molybdenum adatom layer on the silicon-terminated Mo5Si3(110) surface, slab cell with a surface area of 1.01 nm²; rev-vdW-DF2 (remark: at best metastable in rev-vdW-DF2; lies above a mixture of thinner and denser layers in rev-vdW-DF2); work function Φ at 15.9 nm⁻² 4.61 eV; average Bader charge per adsorbate at a coverage of 15.9 nm⁻² 0.04 e